Q: What does HSE06 hybrid DFT give for NaMgAl2SbTe3 (Cm)?
A: The calculated minimum direct energy gap is 2.15 eV and the calculated electronic band gap E_g with SOC included is 2.05 eV.